Within r2SCAN+rVV10, hexagonal Li₂Sr₂SbP (space group P6̄m2) is found to have a formation energy of -1.11 eV/atom. NaLiGa2S4 (space group I-4) was studied in r2SCAN+rVV10, where its volume equals 21.3 Å³/atom. trigonal RbMg₂As₂H (space group P3m1) was studied in r²SCAN, where its volume equals 24.7 Å³/atom. Within r²SCAN, trigonal ordered Mg₀.₈Hg₀.₂O (space group P3m1) is found to have a magnetic moment of 0.00 μB/atom. tetragonal Cs₂K₈U₅O₂₀ (space group I4/mmm) was studied in r2SCAN+rVV10, where its static dielectric constant equals 11.3. orthorhombic Ca₂Ni₂GaC (space group Immm) was studied in r²SCAN, where its volume equals 17.8 Å³/atom. tetragonal CaIr₂Si₂ (space group I4/mmm) was studied in r²SCAN, where its phonon-limited resistivity at 300 K along the best direction in r2SCAN equals 8.82 μΩ cm, its ratio of the highest to the lowest resistivity by direction in r2SCAN equals 1.5, its phonon-limited resistivity at 77 K by Ziman's formula in r2SCAN equals 1.38 μΩ cm, its rise of the phonon-limited resistivity with temperature at 300 K in r2SCAN equals 0.396 % per K, its Drude lifetime of the electrons at 300 K in r2SCAN equals 20.7 fs and its plasma energy in r2SCAN equals 4.56 eV. Within GGA-PBEsol, LaRh2Ge2 (space group I4/mmm) is found to have a ratio of the highest to the lowest resistivity by direction of 2.59, a phonon-limited resistivity at 300 K along the best direction of 14.89 μΩ cm, a resistivity at 300 K of a square wire 8 nm wide of 22.6 μΩ cm, a Drude lifetime of the electrons at 300 K of 12.3 fs, a plasma energy in PBEsol of 3.96 eV and a phonon-limited resistivity at 77 K by Ziman's formula of 4.21 μΩ cm. Within r2SCAN+rVV10, tetragonal PrB₂C₂ (space group P4/mbm) is found to have a spin polarisation of the current, negative for the minority spin of 0.0 %, a root-mean-square Fermi velocity of 7.87 10⁵ m/s, a lowest plasma frequency of any direction of 4.94 eV, a resistivity times mean free path of 15.4 10⁻¹⁶ Ω m², a resistivity times mean free path, along the best axis of 15.1 10⁻¹⁶ Ω m² and a resistivity times mean free path, along the worst axis of 16.0 10⁻¹⁶ Ω m². Within GGA-PBE, Sn2TaS2 (space group R3m) (wavelength: 633, thickness: 10) is found to have a chroma C* of 7, a share of sunlight that a flat surface absorbs of 35 %, a share of daylight that a film 10 nm thick passes of 37 % and a width of the hyperbolic range of photon energy of 0.00 eV. MgPt3O4 (space group C2/m) was studied in r²SCAN (remark: the magnetic order is undecided), where its magnetic moment equals 0.00 μB/atom. tetragonal BaCu₂Si₂ (space group I4/mmm) was studied in r2SCAN, from the optical spectrum, where its plasma energy of the free electrons equals 5.36 eV. Within optB86b-vdW, rhombohedral GeSbTe₃ (space group R3m) is found to have a formation energy of -0.07 eV/atom. Within r2SCAN+rVV10, Cs3ScI6 (space group Fm-3m) is found to have a magnetic moment of 0.00 μB/atom. Within r2SCAN+rVV10, K4Po2Te (space group R-3m) is found to have a density of 3.73 g/cm³, an energy above competing phases of 65 meV/atom and a cohesive energy of 2.54 eV/atom. Within G₀W₀@r2SCAN (with r2SCAN's spin-orbit coupling added), LuZn2SbO6 (space group R3) is found to have a calculated least direct gap by G0W0 with spin-orbit coupling of 4.67 eV and a calculated excess of the least direct gap over the band gap by G0W0 with spin-orbit coupling of 0.08 eV.